Simulation summary

Crystal; Space group; Functional; Result
orthorhombic GaAlSe₃; Cmc2₁, No. 36; r2SCAN+D3(BJ); volume 23.2 Å³/atom
tetragonal YPd₉In₂; P4/mmm, No. 123; AM05; average DOS within approximately ±0.4 eV of the Fermi level 0.733 states/eV per atom